Computed values

1. Ge<sub>2</sub>ZrF<sub>8</sub> (space group C2/m, No. 12), 2D sheet, 1 layer: rVV10 cleaving energy 0.28 J/m²
2. ordered Cd<sub>0.2</sub>Hg<sub>0.4</sub>Zn<sub>0.4</sub>Te (space group R3m, No. 160): DFT-r2SCAN electron effective mass m* 0.04 m0
3. Ge<sub>11</sub>Si (space group P1, No. 1), neutral Si-on-Ge antisite defect (Si<sub>Ge</sub>) (site 2 of 6), 36-atom cell, Ge-rich: DFT (LDA) (remark: doubtful: it includes the strain energy of another functional's geometry) formation energy E<sub>f</sub> -0.10 eV
4. ordered In<sub>0.25</sub>Al<sub>0.75</sub>P<sub>0.25</sub>Sb<sub>0.75</sub> (space group Pmm2, No. 25), neutral vacancy on the Sb sublattice (V<sub>Sb</sub>) (site 3 of 3), 32-atom cell: DFT-r2SCAN total magnetization of the cell 1.002 Bohr magnetons, maximum spin magnetic moment on a single atom 0.078 Bohr magnetons